{"compound": "Y6Zn5Al", "space_group": "Cmmm, orthorhombic", "method": "r2SCAN meta-GGA", "formation energy [eV/atom]": -0.40}
{"compound": "La3Rh2PdIn3", "space_group": "P-62m, hexagonal", "method": "r2SCAN meta-GGA", "main component Vzz of the EFG tensor at La [×10²¹ V/m²]": 6.43, "La quadrupolar asymmetry parameter ηQ": 0.81, "abs(CQ) for La [MHz]": 32.0, "max. NQR freq. (La) [MHz]": 6.38, "main component Vzz of the EFG tensor at Rh [×10²¹ V/m²]": 12.5, "Rh quadrupolar asymmetry parameter ηQ": 0.00}
{"compound": "BaIrGeBi", "space_group": "P4/nmm, tetragonal", "method": "r2SCAN+rVV10", "computed E_gap [eV]": 0.00}
{"compound": "NaLi2InCl6", "space_group": "R3, rhombohedral", "method": "r2SCAN + spin-orbit coupling", "energy separation of the spin-split valence bands [meV]": 22, "conduction-electron spin splitting [meV]": 0.00}
{"compound": "Ti3V2Si3", "space_group": "P63/mcm, hexagonal", "method": "r2SCAN meta-GGA", "Ti 3d orbital occupancy per atom": 3.0, "band center ε_3d − EF of occupied Ti states [eV]": -1.80, "V 3d orbital occupancy per atom": 4.1, "band center ε_3d − EF of occupied V states [eV]": -1.95, "Si 3p orbital occupancy per atom": 3.1, "band center ε_3p − EF of occupied Si states [eV]": -3.43}
{"compound": "Pd5Pt6Ga", "space_group": "Immm, orthorhombic", "method": "r2SCAN meta-GGA", "unscreened Drude plasma energy [eV]": 4.70, "lowest principal unscreened plasma frequency [eV]": 4.39, "quasi-static Q_LSPR (−ε1/ε2) at 633 nm": 0.87, "total solar absorptance of an opaque surface [%]": 25, "fraction of daylight transmitted by a 10-nm-thick film [%]": 20, "width of the photon-energy range with hyperbolic dispersion [eV]": 0.00}
{"compound": "La2RhGa2", "space_group": "C2/m", "method": "r2SCAN meta-GGA", "shear modulus μ [GPa]": 21.6, "tensile modulus [GPa]": 58.2, "negative ratio of transverse to axial strain": 0.35, "mass density [g/cm³]": 6.98, "hydrostatic bulk modulus [GPa]": 64.3, "elastic anisotropy index Aᵁ": 0.88}
{"compound": "Fe3CoPd12", "space_group": "P4/mmm", "method": "r2SCAN meta-GGA", "formation energy [eV/atom]": -0.11}
{"compound": "C7H5ON", "space_group": "P-1, triclinic", "method": "r2SCAN+rVV10", "splitting of the top two valence bands [eV]": 0.00}
{"compound": "BaLaMgRuO6", "space_group": "I-4, tetragonal", "method": "r2SCAN meta-GGA", "average spin moment per Ru atom including induced moments [μ_B]": 2.91}
{"compound": "C5H6OS", "space_group": "P21/c", "method": "r2SCAN+rVV10", "C 2p orbital occupancy per atom": 2.8, "mean energy of the filled carbon 2p states measured from the valence band edge [eV]": -5.05, "H 1s orbital occupancy per atom": 0.6, "mean energy of the filled hydrogen 1s states measured from the valence band edge [eV]": -5.96, "O 2p orbital occupancy per atom": 4.1, "mean energy of the filled oxygen 2p states measured from the valence band edge [eV]": -5.11}
{"compound": "AsN4S4F5", "space_group": "P21/m, monoclinic", "method": "r2SCAN+rVV10", "splitting of the top two valence bands [eV]": 0.00}